Simulation summary

Formula & System & Theory & Remark & IR intensity per cell with the field normal to the surface [km/mol] \\
\hline
Si(110) covered with hydrogen except at the reacting site & band of the Si-H stretch of SiH3 bonded to Ge (2 modes per cell) at the reacting site after the step Si2H6(g) → SiH3* + SiH3* (at two bonded surface atoms (bare Ge and bare Ge)), cell area 1.3 nm² & rev-vdW-DF2 & not checked against measurements; the product may have lower forms & 0.1 \\